Task: estimate the r²SCAN result for a neutral Ag vacancy in AgTaCl6 [R-3] (32-atom cell).
Answer: mean outward shift of the defect site's first shell of neighbours -0.028 Å and largest shift of a host atom 0.100 Å

Task: estimate the HISS result for the (001) surface of FeCoNi [Pnma] (14.9 Å film).
Answer: density of states within about 0.2 eV of the Fermi level 0.162 states/eV per atom, spin polarisation near the Fermi level 20.06 % and largest spin moment on one atom 3.312 μB

Task: estimate the PBEsol result for Ga substituting for Ge in Ti2GeO6 [C2/c] (1 in 4).
Answer: lattice constant a 11.61 Å, lattice constant b 12.34 Å, lattice constant c 5.921 Å, mean distance from the doped site to its 4 nearest neighbours 1.824 Å and change in volume per atom 1.552 %

Q: What does PBEsol give for SrRa₂Po₃(101̄0) [P3̄m1] (17.4 Å thin film)?
A: The electron affinity is 3.51 eV.

Task: estimate the LDA result for a neutral aluminum-on-phosphorus antisite defect in ordered Ga₀.₅Al₀.₅P₀.₅As₀.₅ [Pmm2] (32-atom host supercell).
Answer: calculated widest gap near the Fermi level 0.360 eV and calculated gap between filled and empty levels 0.000 eV

Task: estimate the r²SCAN result for ordered Cd₀.₈Hg₀.₂S₀.₄Te₀.₆ [Cm].
Answer: electron effective mass 0.08 electron masses

Task: estimate the LDA result for Sn₄AuRb₃(100) [Pmmn] (7.1 Å thin film).
Answer: ionization energy 2.86 eV

Q: What does HSE06 give for AlY(001) [Cmcm] (6.6 Å thin film)?
A: The calculated band gap is 0.00 eV.